Formula; Symmetry; Case; Method; Remark; Result
Heusler MnRu₂Si; Fm3̄m; -1.5% biaxial strain in the (001) plane; DFT-r2SCAN; -; calculated band gap Eg 0.00 eV
B2 TiPt; Pm3̄m; at 3 GPa; AM05+SOC; -; "N(E) within ~0.2 eV of EF 1.352 states/eV per atom; average band velocity magnitude at EF 3.829 10⁵ m/s"
BaSrTi2O6; P4/mmm; +2% uniaxial strain along [110], other dimensions held; DFT-PBE; -; average electron effective mass 0.61 mₑ
TiPt₃Si₄; Pm; +3% biaxial strain in the (001) plane, other dimensions held; DFT-PBE; -; "N(E) within ~0.2 eV of EF 0.579 states/eV per atom; strain-induced change in total energy 27.61 meV per atom; average in-plane stress (tensile positive) 8.756 GPa"
RuCuAl₄; Cmmm; -1% biaxial strain in the (100) plane; DFT (LDA); -; "cell length a 4.442 Å; b lattice parameter 8.235 Å; lattice constant c 4.419 Å; density ρ 5.601 g/cm³; mean NN distance 2.560 Å; smallest first-neighbour distance of copper 2.559 Å"
WMo₂S₆; -; two-dimensional crystal; DFT-PBEsol; -; IP 5.90 eV
MnFePtNi; Pmmm; +1.6% uniaxial strain along [100]; DFT-r2SCAN; -; "N(E) within ~0.2 eV of EF 0.525 states/eV per atom; average band velocity magnitude at EF 4.748 10⁵ m/s; degree of spin polarisation around EF -38.95 %; highest spin moment of any atom 3.829 μB"
Co₅Pd₃; C2/m; -3% uniaxial strain along [010]; vdW-DF-cx; -; calculated band gap Eg 0.00 eV
LaRu₄P₁₂; Im3̄; -; DFT (LDA); without LO-TO splitting; maximum zone-center phonon frequency (no LO-TO splitting) 437 1/cm
Se2SiO6; P21/c; -; DFT-r2SCAN; -; hole effective mass mh* harmonically averaged over directions 2.551 mₑ
Pb₃HfZr₂Se₉; P3m1; -; DFT-PBEsol; -; volume per atom 29.0 Å^3/atom
ZrTi₂FeNi₂; P2₁/m; -1% biaxial strain in the (001) plane; DFT (LDA); -; N(E) within ~0.4 eV of EF 0.756 states/eV per atom